Calculated properties

[r2SCAN+rVV10] Si(110) surface with all other sites capped by H, band of the Si-H stretch of SiH bonded to Ge and two Si (one mode per cell) at the reacting site after the step GeH3* → GeH* + H2(g) (at two bonded surface atoms (Ge-GeH3 and Ge-H)), lateral cell size 1.3 nm² (remark: the product may have lower forms): mean length of the bonds involved in the stretch = 1.490 Å, Cartesian interatomic force constant along the bond = 16.2 eV/Å²
[rev-vdW-DF2] a-SiO2 terminated by OH at an areal density of 4.1 nm⁻², band of the O-H stretch of hydrogen-bonded OH bonded to Si (the higher in wavenumber of 2 such; one mode per cell) at the reacting site before the step O-SiHCl2* + H2O → O-SiHCl(OH)* + HCl (earlier: SiHCl3 binds at O-H and loses Cl as HCl), lateral cell size 1.5 nm² (remark: one small patch, and a learned potential made the glass): mean length of the bonds involved in the stretch = 0.987 Å
[rev-vdW-DF2] β-Si3N4(0001) with 6.0 NH2 and 6.0 NH per nm², band of the antisymmetric C-H stretch of CH3 bonded to Si (6 modes per cell) at the reacting site after the step N-H* + SiMe3Cl → N-SiMe3* + HCl, 1.5 nm² cell (remark: the product may have lower forms): mean length of the bonds involved in the stretch = 1.103 Å
[rev-vdW-DF2] fluorinated α-Al2O3(1-102), with 8.2 terminal F and 8.2 bridging F per nm², band of the Al-F stretch of F bonded to Al (mixed with the motion of the slab's own bonds; the higher in wavenumber of 2 such; one mode per cell), lateral cell size 1.2 nm²: mean length of the bonds involved in the stretch = 1.639 Å
[r2SCAN+rVV10] hydroxylated monoclinic HfO2(-111), with 2.3 terminal OH and 2.3 bridging OH per nm², band of the antisymmetric Hf-O stretch of O bonded to three Hf (mixed with the skeletal bend at Hf bonded to Cl and six O; one mode per cell) at the reacting site before the step O-H* + O-HfCl3* → (O)2HfCl2* + HCl (earlier: HfCl4 binds at O-H and loses Cl as HCl), 1.3 nm² cell: mean length of the bonds involved in the stretch = 2.020 Å, Cartesian interatomic force constant along the bond = 9.9 eV/Å², fraction of the band's vibrational character from the assigned motion = 40 %